Computed values

Task: estimate the r²SCAN result for the N_Ga defect in wurtzite gallium(III) nitride (space group P6_3mc) (charge 0, C3v symmetry, local vibrational mode: the 2nd highest of 4 found about its light atoms, degenerate, in a phonon gap) (remark: its lab check passed, but had no case like this; the structure may be metastable in r2SCAN; further local modes may be missing; may depend on the cell's size and k-points).
Answer: harmonic frequency ω 444 cm⁻¹ and ν̃_harm (¹⁴N → ¹⁵N at the defect's N) 439 cm⁻¹

Q: What does rev-vdW-DF2//r2SCAN+rVV10 give for the reaction Hf(NMe2)4 → C8H23HfN4* + H* (by C-H scission; Hf(NMe2)4 = tetrakis(dimethylamido)hafnium) at a full inhibitor layer of benzaldehyde (bound by benzaldehyde → C7H5O* + ½ H2; 2.5 per nm²) on bare ruthenium(0001) (slab cell with a surface area of 1.57 nm²) (remark: not checked against measurements; the inhibitors move aside, over an unknown barrier)?
A: The transition-state energy referenced to the reactants at infinite separation is -0.29 eV, the activation barrier relative to the adsorbed state is 0.49 eV, the TS energy on the inhibited surface relative to that on the uninhibited surface, each at its best site is 2.55 eV and the energy of the adsorbed products relative to the separated reactants is -1.00 eV.

Task: estimate the LC-ωPBE-D3(BJ)/SMD//B3LYP-D4 with no outer waters result for the aqueous conversion of [MgCl(OH)(H2O)4] (octahedral, singlet) to [MgCl(OH)(H2O)2] (tetrahedral, singlet) (balanced with H2O(l)) (remark: not checked against measurements).
Answer: standard Gibbs energy change at 25 °C -2.7 kJ/mol

Q: What does r²SCAN give for a TiN(001)/a-Al2O3/TiN(001) stack with 5.2 × 10¹⁴ cm⁻² of additional O (interface number 1) (remark: one small model of the interface; the same calculation in HSE06 failed its lab check)?
A: The electron Schottky barrier height at the metal/oxide interface is 3.14 eV.

Q: What does HSE06 on r2SCAN+rVV10 geometries give for α-PbO2-phase TiO2 with 1 Be on the Ti sublattice and 2 F on the O sublattice per 8-f.u. supercell (lowest-energy configuration found, zero stress, space group P1) (remark: not checked against measurements; the α-PbO2-type cell is partly reconstructed; the α-PbO2-type cell's phonons weren't tested)?
A: The calculated band gap E_g is 4.32 eV.

Task: estimate the RPBE//rev-vdW-DF2 result for I transfer from Al(Me-amd)I* to the Al/Rh-terminated RhAl(110) surface to give Al(Me-amd)* and I* (Me-amd: N,N'-dimethylacetamidinate) (remark: this method puts whole depositions too far uphill; a pose with a barely broken bond is lower).
Answer: energy change of the surface reaction, each species adsorbed on its own -0.42 eV

Q: What does HSE06+rVV10 on r2SCAN+rVV10 geometries give for one Zr atom on free-standing monolayer h-BN with a six-atom hole (one ring) (remark: the same calculation in r2SCAN+rVV10 missed its lab check)?
A: The E_sheet + E_free atom − E_sheet+atom at the most stable site is 8.23 eV and the energy at the global minimum site vs. adatom on the pristine sheet is -7.12 eV.

Q: What does DD-RSH-CAM give for the Mo_i defect in rutile magnesium fluoride (space group P4_2/mnm) (remark: this charge state isn't settled)?
A: The nearest-neighbor Mo-F distance (charge state +6) is 1.75 Å, the nearest-neighbor Mo-F distance (charge state +5) is 1.80 Å, the nearest-neighbor Mo-F distance (charge state +4) is 1.91 Å, the nearest-neighbor Mo-F distance (charge state +3) is 1.98 Å, the nearest-neighbor Mo-F distance (charge state +2) is 2.04 Å and the nearest-neighbor Mo-F distance (charge state +1) is 2.14 Å.

Q: What does RPBE//r2SCAN+rVV10 give for the etch step (*Ge)3GeH + HF(g) + H2O(g) → (*Ge)2GeHF + *GeH + H2O(g) (HF breaking the Ge-Ge back bond, with H2O as the proton's relay) on H-terminated Ge(111) (one H per surface Ge atom) (1.25 nm² slab model) (remark: r2SCAN+rVV10 missed its lab check on barriers)?
A: The E_a (from the adsorbed state) is 2.49 eV, the ΔE‡ measured from the separated reactants is 2.30 eV and the E_a,rev (from adsorbed products) is 1.42 eV.

Task: estimate the HSE result for a Ge dangling bond with mixed back-bonding (two Si, one Ge) near SiO2-covered relaxed Si0.25Ge0.75(001) (located in Si0.25Ge0.75, interface 1 at a distance of 0.9 Å) (remark: one site in one model; this method failed its lab check on Si and SiC).
Answer: effective correlation energy U for defect charge q = 0 0.65 eV

Q: What does r²SCAN give for an O atom (bonded to 1 In, 1 Ga and 2 Zn; 3.44 Å from the defect) at an O vacancy holding two H (charge +2; as one H on metal and a hydroxyl; the missing O was bonded to 4 In; nearest metals In at 2.3 Å, In at 2.3 Å, In at 2.3 Å, In at 2.6 Å and Ga at 3.6 Å) in low-density a-InGaZnO4 model with ρ = 5.53 g·cm⁻³ (remark: such values missed their lab check; a learned potential made the glass)?
A: The C_Q (e²qQ/h) of ¹⁷O is 2.86 MHz and the quadrupole asymmetry parameter η is 0.12.

Q: What does r²SCAN give for an O atom (bonded to 1 In and 3 Zn at 1.94 to 2.40 Å) in amorphous indium-zinc oxide (1:3 In:Zn) (defect-free quenched configuration #2) (remark: such values missed their lab check; a learned potential made the glass; the sign means little, as η is near 1)?
A: The C_Q (e²qQ/h) of ¹⁷O is 1.26 MHz and the quadrupole asymmetry parameter η is 0.99.

Task: estimate the ωB97M-V//r2SCAN+rVV10 result for adsorbed atomic H on substrate-free monolayer MoSe2 (adsorbate surface density 0.66 × 10¹⁸ m⁻²) (remark: not checked against measurements).
Answer: adsorption energy, defined as E(adsorbate/surface) − E(surface) − E(free adsorbate) -1.20 eV and adsorption energy with respect to 1/2 H2(g) 1.15 eV

Task: estimate the r2SCAN ΔSCF on r2SCAN+rVV10 geometries result for an N atom (bonded to C and Mo; one of 2 alike) of gaseous bis(tert-butylimido)bis(dimethylamido)molybdenum (Mo(NtBu)2(NMe2)2) (free molecule) (remark: its lab check passed, but lacked some of these elements).
Answer: N 1s XPS binding energy on the vacuum scale with single-line experimental calibration 402.07 eV, N 1s binding energy shift relative to N bonded to 3 H in gas-phase NH3 -3.45 eV, initial-state N 1s chemical shift referenced to N bonded to 3 H atoms in the free NH3 molecule -0.23 eV and final-state term of ΔBE(N 1s) vs. gas-phase NH3 (reference N bonded to 3 H) -3.22 eV

Task: estimate the TASK result for V_N near the Si4O5N2/Si(001) interface (layer: amorphous Si4O5N2, distance from interface 2: 1.0 Å, bonded atoms: 3 Si) (remark: one site in one model; the defect moves or rebonds away from this site; the same calculation in HSE06 missed its lab check).
Answer: thermodynamic charge-state transition energy (+1/0) from the top of the silicon valence band 0.16 eV

Q: What does ωB97X-D3(BJ) give for the transition state for the gas-phase ligand-exchange reaction SiH3N(CH3)2 + Al(CH3)2Cl → SiH2ClN(CH3)2 + AlH(CH3)2 (singlet reaction channel)?
A: The absolute value of the imaginary frequency is 83 cm⁻¹, the Si–Al distance for the extra bond between the two reactants is 2.95 Å, the Si-Al Mayer bond order (extra bond between the reactants) is 0.13 and the Hirshfeld charge of the first reactant fragment is 0.01 e.

Task: estimate the rev-vdW-DF2 result for the bond scission of adsorbed CCO that gives C2* and O* on nickel (111) (remark: this method missed its lab check).
Answer: E_a from the adsorbed reactant 2.30 eV

Task: estimate the HSE06-D3(BJ)//r2SCAN+rVV10 result for the reaction HfCl4 → HfCl4* (between the inhibitors) at a full inhibitor layer of trimethoxy(propyl)silane (bound by Si(nPr)(OMe)3 + H* → SiC5H13O2* + CH4O; 2.0 per nm²) on a-TiO2 with an OH site density of 4.1 sites/nm² (slab cell with a surface area of 1.46 nm²) (remark: not checked against measurements; one patch of a glass that a learned potential made; the top may be a constrained point on the way into the layer).
Answer: transition-state energy referenced to the reactants at infinite separation -0.64 eV and activation barrier relative to the adsorbed state 0.84 eV

Task: estimate the r²SCAN result for F_i–O_i in c-silicon (charge +1, C1 but nearly Cs symmetry, local vibrational mode: the 3rd highest of 3, mainly a stretch of Si-F).
Answer: harmonic frequency ω 606 cm⁻¹, harmonic vibrational frequency (64-site supercell, single k-point) 602 cm⁻¹ and wavenumber ν̃ in the harmonic approximation (Si-30 replacing one Si-28 atom 1.61 Å away from the defect's O) 601 cm⁻¹

Task: estimate the r2SCAN ΔSCF on r2SCAN+rVV10 geometries result for an I atom (in H2ISi; bonded to Si, and to Si of the surface) of reacted SiH2I2 (split into H2ISi (on Ge and Si) and I (on Si)) on clean Si0.5Ge0.5(100)-p(2×2) with buckled dimers (adsorbed at a surface density of 0.82 × 10¹⁴ per cm²) (remark: its lab check passed, but had no case like this; one random arrangement of the alloy; other products may be lower).
Answer: I 3d5/2 core ionization energy (relative to the vacuum level of the surface with no adsorbate, calibrated using one experimental peak) 625.70 eV

Q: What does ωB97M-V//r2SCAN+rVV10 give for atomic O adsorbed on amorphous Si2N2O with 1.7 NH2, 3.4 OH and 3.4 NH per nm² (adsorbate surface density 0.85 × 10¹⁸ m⁻²) (remark: not checked against measurements; one small patch, and a learned potential made the glass; the surface is metastable, as it has a lower form; a bond of the surface opens)?
A: The adsorption energy, defined as E(adsorbate/surface) − E(surface) − E(free adsorbate) is -3.41 eV and the adsorption energy with respect to 1/2 O2(g) is -0.74 eV.

Q: What does PBEsol + non-self-consistent spin-orbit coupling on rescaled r2SCAN geometries give for a free-standing 3 nm thick (110) film of Ir (space group Fm-3m) (22 atomic layers)?
A: The Fermi-level DOS per atom is 1.01 states/(eV atom).

Task: estimate the CCSD(T)//ωB97X-D3(BJ) result for P(NH2)2⁻ formation through loss of neutral NH2 in DEA to gaseous P(NH2)3 (remark: not checked against measurements).
Answer: thermochemical threshold E_th(0 K) 3.15 eV

Task: estimate the optB88-vdW//rev-vdW-DF2 result for the reaction Ru(tmm)(CO)3* → Ru(CO)3* + tmm* on Al-terminated RuAl(100) (tmm: trimethylenemethane) (remark: this method puts whole depositions too far uphill).
Answer: energy change of the surface reaction, each species adsorbed on its own -2.75 eV

Task: estimate the r²SCAN result for an H atom (neighbours Ga at 1.55 Å (which has 3 O); nearest O at 2.60 and 2.72 Å) at an O vacancy holding one H (charge +1; as H on metal; the missing O was bonded to 3 Ga; nearest metals Ga at 2.0 Å, Ga at 2.4 Å, Ga at 2.5 Å, Ga at 3.1 Å and Zn at 3.5 Å) in amorphous Ga-Zn oxide (Ga:Zn = 5:1) (remark: such values missed their lab check, which had only other elements; a learned potential made the glass).
Answer: ²H quadrupole coupling constant C_Q 0.080 MHz and quadrupole asymmetry parameter η 0.10

Task: estimate the r2SCAN-D4/SMD//B3LYP-D4 result for aqueous Si-H hydrolysis of the SiGe model cluster SiH(GeH3)F-H by H2O (neat H₂O, associative path, 3 added explicit H₂O) (remark: this method missed its lab check).
Answer: reactant-complex free energy at 25 °C, referenced to the free reactants 19.0 kJ/mol, first transition-state Gibbs energy referenced to infinitely separated reactants (silicon–oxygen bond formation and 2 hydrogen transfers, 25 °C) 53.0 kJ/mol, Gibbs free energy of the intermediate (adduct) relative to the separated reactants at 25 °C 52.3 kJ/mol, Gibbs free energy of TS2 (Si–H bond cleavage with H transfer) relative to the separated reactants at 25 °C 52.6 kJ/mol and ΔG(separated reactants → product complex) at 25 °C -68.7 kJ/mol

Task: estimate the ωB97M-V result for the gas-phase reaction ZrEt4 → ZrHEt3 + C2H4 (remark: not checked against measurements; the saddle lies below the separated products).
Answer: one-step enthalpy of the transition state relative to the reactants at 298 K 88.9 kJ/mol, Gibbs free energy of activation at 298 K and 1 bar (one step) 111 kJ/mol, Gibbs free energy of activation at 500 K and 1 bar (one step) 120 kJ/mol, Gibbs free energy of activation at 700 K and 1 bar (one step) 127 kJ/mol and molar entropy of activation for one step at 298 K and 1 bar -73 J/(mol K)

Q: What does ωB97X-D3(BJ) give for gaseous Al(iBu) (name: isobutylaluminium)?
A: The Al–C interatomic distance (central atom to ligand) is 1.995 Å.

Q: What does B3LYP-D4/C-PCM with no outer waters give for [Co(OH)4]²⁻(aq) (tetrahedral, quartet)?
A: The max. harmonic vib. freq. is 3804 cm⁻¹.

Task: estimate the ωB97M-V/SMD//B3LYP-D4 result for the reaction SiH2(GeH3)-GeH3 + HF + CH3COOH (aq, Si-Ge cleavage, SiGe cluster model) (1 M pre-complexed etchant, +3 explicit H2O, associative route) (remark: this method missed its lab check; ωB97M-V's barriers for Ge and SiGe are far above those from measured etch rates).
Answer: free energy of activation ΔG_act (25 °C, max. rise from reactants or any prior minimum) 89.8 kJ/mol and log10(k_Eyring/s⁻¹) per bond at 25 °C with 1 mol/L pre-associated etchant -2.9

Task: estimate the HSE06 ΔSCF result for an O atom (bonded to 1 Si at 1.62 Å and 2 In at 2.25 to 2.32 Å; 4.1 Å from the defect's centre; 0.5 Å into the amorphous InGaZnO4 from the interface) at an O vacancy with added H (charge +1; 2.8 Å into the amorphous SiO2 from the interface) in a stack of amorphous InGaZnO4 with an amorphous SiO2 overlayer (model #2) (remark: atoms' shifts narrowly missed their lab check; one small model of the interface; atoms move off their sites).
Answer: ΔE_B(O 1s) relative to the same atom in the defect-free system 0.22 eV

Task: estimate the PBE0-D3(BJ)/SMD//B3LYP-D4 with 12 explicit outer waters result for the acid dissociation [Pt(OH)3(H2O)]⁻ ⇌ [Pt(OH)4]²⁻ + H⁺ in aqueous solution (remark: the same calculation in ωB97M-V/SMD missed its lab check; the method's mean absolute error on like measurements is 2.2 log units).
Answer: −log K_a at 25 °C 8.7